Computed values

r²SCAN run on Hf2MoAl (space group Fm-3m) finished: real permittivity ε′ at 633 nm = 2.8, ε2 at 633 nm = 19